{"formula": "V3Ru", "sg": "Pm-3n, No. 223", "xc": "TPSS", "density of states within about 0.2 eV of the Fermi energy [states/eV per atom]": 0.812}
{"formula": "Hf2CN", "sg": "P6_3/mmc, No. 194", "xc": "r²SCAN", "density of states within about 0.2 eV of the Fermi energy [states/eV per atom]": 0.318}
{"formula": "Ca2LaGaN", "sg": "P4/mmm, No. 123", "xc": "GGA-PBEsol", "density of states within about 0.2 eV of the Fermi energy [states/eV per atom]": 0.969, "G_H [GPa]": 38.67, "Hill Young's modulus E_H [GPa]": 95.62, "C11 [GPa]": 103.8, "C12 [GPa]": 28.23, "C13 [GPa]": 39.90}
{"formula": "TiCuIn", "sg": "P6_3/mmc, No. 194", "xc": "mBEEF", "density of states within about 0.2 eV of the Fermi energy [states/eV per atom]": 0.864}
{"formula": "MgLaY", "sg": "I4mm, No. 107", "xc": "GGA-PBEsol", "remark": "doubtful: the average over energy may be far from the value at the Fermi level itself, and can even change the other way", "density of states within about 0.2 eV of the Fermi energy [states/eV per atom]": 1.287}
{"formula": "Hf3NbPd2", "sg": "P4mm, No. 99", "xc": "HSE", "density of states within about 0.2 eV of the Fermi energy [states/eV per atom]": 0.519}
{"formula": "Ti4IrZn", "sg": "P4/mmm, No. 123", "xc": "optB88-vdW", "density of states within about 0.2 eV of the Fermi energy [states/eV per atom]": 0.701}
{"formula": "HfRh4Zn2Al", "sg": "P4/mmm, No. 123", "xc": "WC", "density of states within about 0.2 eV of the Fermi energy [states/eV per atom]": 0.218}
{"formula": "AgAuIn2", "sg": "Amm2, No. 38", "case": "fixed AgZnIn2 cell", "xc": "HSE", "remark": "doubtful: the k-mesh, or the interpolation on it, may be too coarse", "density of states within about 0.2 eV of the Fermi energy [states/eV per atom]": 0.282, "⟨v_F⟩ [10⁵ m/s]": 12.25}
{"formula": "Sc3ZnGa2", "sg": "P4/mmm, No. 123", "xc": "HSE", "density of states within about 0.2 eV of the Fermi energy [states/eV per atom]": 0.396}
{"formula": "In7Sn2", "sg": "P-31m, No. 162", "case": "(11-20)-plane biaxial strain: +1.6%", "xc": "OFR2", "density of states within about 0.2 eV of the Fermi energy [states/eV per atom]": 0.450, "energy difference ΔE with respect to the unstrained lattice [meV per atom]": 2.986, "mean biaxial stress (tension positive) [GPa]": 1.189}
{"formula": "V7Pt", "sg": "Im-3m", "xc": "r2SCAN-L", "density of states within about 0.2 eV of the Fermi energy [states/eV per atom]": 1.030}